DFT results

the (100) Ni₆SnTe₂ surface (No. 107) (7.5 Å film) was studied in DFT-PBEsol, where its E_vac − EF equals 4.55 eV.

A neutral Rh monovacancy (V(Rh)) (5-fold site) in Ca₂Rh₃AlSi₄ (No. 115) (30-atom cell) was studied in r2SCAN+SOC, where its D(E) averaged from about 0.4 eV below to about 0.4 eV above EF equals 0.438 states/eV per atom.

the (110) Pt₄Cu surface (No. 87) (8.6 Å film) was studied in DFT-HSE06 (remark: doubtful: it includes the strain energy of another functional's geometry), where its surface formation energy equals 2.27 J m-2.

Within r2SCAN+SOC, Pd-site Lu (Lu(Pd)) in beta-PdCu (1 in 16) is found to have a D(E) averaged from about 0.4 eV below to about 0.4 eV above EF of 0.414 states/eV per atom.

A neutral N interstitial in Hf3GaN (Cmcm) (30-atom cell) was studied in DFT-HSE06, where its D(E) averaged from about 0.4 eV below to about 0.4 eV above EF equals 0.347 states/eV per atom.

the (110) CoPt₄ surface (No. 87) (8.6 Å film) was studied in DFT-HSE06 (remark: doubtful: it includes the strain energy of another functional's geometry), where its surface formation energy equals 2.25 J m-2.

A neutral La monovacancy (V(La)) (13-fold site) in MgLa₂Y (No. 12) (32-atom cell, from the pure elements) was studied in DFT (LDA) (remark: doubtful: it includes the strain energy of another functional's geometry), where its E_form equals 1.94 eV.

the (100) MgNiP surface (No. 129) (5.6 Å film) was studied in DFT-r2SCAN, where its E_vac − EF equals 4.21 eV.

the (100) WRhNi₆ surface (No. 139) (3.6 Å film) was studied in DFT-r2SCAN, where its D(E) averaged from about 0.2 eV below to about 0.2 eV above EF equals 1.153 states/eV per atom, its spin polarisation near the Fermi level equals -38.05 % and its largest atomic spin magnetic moment equals 0.718 Bohr magnetons.

Within r2SCAN+D3(BJ)-ATM, a sheet of ZrSnTe₄ (No. 10) (2 layers) is found to have an energy of cleavage of 0.26 J m-2.

Within r2SCAN+D3(BJ)+SOC, Au-site Hf (Hf(Au)) in A15 Ti₃Au (1 in 8) is found to have a ΔE_sub of 2.92 eV.

Within DFT (LDA), a neutral Ti monovacancy (V(Ti)) in Ti₆N (No. 162) (28-atom cell) is found to have a D(E) averaged from about 0.4 eV below to about 0.4 eV above EF of 1.093 states/eV per atom.

A sheet of SnZnSeTe (No. 186) (2 layers) was studied in sX-LDA (remark: doubtful), where its E_vac − E_VBM equals 6.44 eV.

Within r2SCAN+D4, Cd-site Hg (Hg(Cd)) (site 1 of 3) in Cd₃ZnTe₄ (No. 6) (1 in 12) is found to have a ΔE_sub of 0.76 eV.

Within DFT-r2SCAN, a neutral Co-on-Rh antisite (Co(Rh)) in CaRhCoP₂ (No. 119) (25-atom cell) is found to have a D(E) averaged from about 0.4 eV below to about 0.4 eV above EF of 0.426 states/eV per atom, a spin polarisation near the Fermi level of 19.24 %, a cell spin magnetic moment of 6.633 Bohr magnetons and a largest atomic spin magnetic moment of 1.117 Bohr magnetons.

Within DFT-r2SCAN, a sheet of Sn2S3Se (Cm) (1 layer) (remark: doubtful) is found to have an electron affinity (EA) of 5.30 eV.